Formula & Symmetry & Functional & Result \\
\hline
monoclinic Sc3MgNi & #11 & r2SCAN & mean Bader charge on scandium atoms 0.98 e; mean Bader charge on magnesium atoms -0.91 e; mean Bader charge on nickel atoms -2.02 e \\
Ni2CoSe4 & P-1 & r2SCAN & V/N 16.9 A^3/atom \\
orthorhombic LaBiSe3 & #62 & r²SCAN+rVV10 & electron effective mass m* 1.10 mₑ \\
monoclinic Ba2Ag2ThSe5 & #12 & HSE06 & calculated bandgap 1.70 eV \\